crystal; system; method; result
aluminium nitride (AlN); pair made of Mg at the Al position and Sc at the Al position, charge -1, atom: Mg with 4 N at 2.01 to 2.04 Å, part of the defect; DFT (r2SCAN); ground-state Bader charge of Mg 1.61 e
magnesium monoxide (MgO); Pt at the Mg position, charge +2, atom: Mg with 6 O at 2.05 to 2.14 Å, 3.0 Å from the defect; DFT (r2SCAN); "ground-state Bader charge of Mg 1.67 e; Bader charge difference Δq of Mg (defective minus pristine crystal) 0.00 e"